α-cristobalite SiO2(101) surface with 4.9 single silanol groups per nm², band of the bend of CH bonded to two C and Hf (the 5th highest in wavenumber of 6 such; 4 modes per cell) at the reacting site before the step O-Hf(C5H5)2Cl* + H2O → O-Hf(C5H5)2(OH)* + HCl (earlier: HfCp2Cl2 binds at O-H and loses Cl as HCl), 1.6 nm² cell
functional: r2SCAN+rVV10
remark: not checked against measurements
infrared intensity (per cell, field normal to the surface): 46 km/mol